GGA-PBEsol run on CdIn2SiO6 [R3], +3% uniaxial strain along [0001] finished: electron effective mass = 0.19 m_e